{"compound": "Cd2Cl3Br", "space_group": "P3m1", "system": "Se substituting for Br, 1 in 4", "method": "r2SCAN+D3(BJ)", "remark": "doubtful: it includes the strain energy of another functional's geometry", "substitution energy [eV]": 2.51}